compound  symmetry  system  method  remark  result
Al1 Ir1  Pm-3m  P_{i}, PH3/H2 atmosphere at 1 bar per gas, in the absence of compound formation  r2SCAN meta-GGA  not checked against measurements; the real crystal is probably full of vacancies, unlike this ideal one; the small cell strains the interstitial, raising its energy  common logarithm of the equilibrium P-to-host atom ratio in solid solution at 100 °C -92.5; common logarithm of the equilibrium P-to-host atom ratio in solid solution at 400 °C -50.7; common logarithm of the equilibrium P-to-host atom ratio in solid solution at 800 °C -31.3
α-quartz SiO2(0001) with 9.7 geminal OH groups per nm²  -  etch step (*O)2Si(OH)2 + SF4(g) → (*O)2SiF(OH) + SF3(OH)(g) (SF4 replacing OH), 1.44 nm² supercell  rev-vdW-DF2//r2SCAN+rVV10  not checked against measurements  energy of adsorption before the reaction step (negative if bound) -0.24 eV; energy of reaction between the separated reactants and the separated products -0.27 eV; most favorable ΔEr among the sites examined, with reactants and products both at infinite separation -0.36 eV; reaction energy from the separated reactants to the adsorbed products, before desorption -0.17 eV; desorption energy of the volatile product -0.10 eV
clean Pt(111) surface versus an a-HfO2 surface with 6.7 OH groups per nm²  -  initial uptake of MoO2Cl2 with no inhibitor, 10 Pa precursor partial pressure  transition-state theory on r2SCAN+rVV10 (no better than guessing on published processes)  this method missed its lab check on sticking probabilities; first steps on ideal surfaces, not a film's selectivity; one patch of a glass that a learned potential made; the limits are for a further step that takes 1 s or no time; this approach missed its lab check on selectivity; uptake on Pt(111) is rough  lower bound on the base-10 logarithm of the uptake rate on Pt(111) relative to HfO2 at 400 °C -3.6; lower bound on the base-10 logarithm of the uptake rate on Pt(111) relative to HfO2 at 550 °C -6.0; upper limit of the log10 uptake-rate ratio Pt(111)/HfO2 at 400 °C 0.0; upper limit of the log10 uptake-rate ratio Pt(111)/HfO2 at 550 °C 0.0
single Mo atom adsorbed on the Se side of free-standing 2H Janus MoSSe monolayer  -  -  dielectric-dependent range-separated hybrid r2SCAN  -  maximum stable defect charge q_max 1 e; q_min (stable charge states) 0.00 e
amorphous InGaZnO4 with a low mass density of 5.24 g cm⁻³  -  Zn atom (bonded to 3 O; to 4 O without the defect; 2.59 Å from the defect) at an O vacancy holding two H (charge +2; as one H on metal and a hydroxyl; the missing O was bonded to 2 Ga and 1 Zn; nearest metals Ga at 1.9 Å, Ga at 1.9 Å, Zn at 2.6 Å, In at 3.6 Å and Ga at 3.8 Å)  r2SCAN meta-GGA  not checked against measurements; a learned potential made the glass; without the cell's charged background, about 0.2 eV higher per unit of positive charge; with the core hole its sign may differ  initial-state contribution to the Zn 1s binding energy shift from the average over Zn atoms in the defect-free film 0.67 eV; initial-state ΔBE(Zn 1s) vs. the same atom without the defect 0.85 eV
CH3C(CH3)O on the (111) surface of copper  -  -  rev-vdW-DF2  -  smallest bond length between O of the adsorbate and Cu of the surface 2.11 Å; C–C bond length in the adsorbate 1.50 Å; r(C–O) within the adsorbate 1.24 Å
5-layer stack of BN in Ab Ca Ac Ca Ab stacking  -  registry given bottom first, anions in caps  r2SCAN+rVV10  not checked against measurements  atom-averaged electrostatic potential of layer 5 minus that of layer 4 (counting from the bottom) 90.9 mV; charge transfer (CT) in electrons from lower layer 4 to upper layer 5 -2.96 ×10¹² cm⁻²
amorphous In-Ga oxide (In:Ga = 1:1)  -  O atom (bonded to 1 In and 2 Ga; 3.74 Å from the defect) at interstitial H (charge -1; as H on metal; nearest metals Ga at 1.6 Å, In at 1.8 Å, Ga at 3.3 Å, In at 3.3 Å and In at 3.5 Å)  LAK on r2SCAN geometries  such values missed their lab check; a learned potential made the glass; usually not the lowest form at this charge; includes a lasting rearrangement of the glass  C_Q (e²qQ/h) of ¹⁷O 5.34 MHz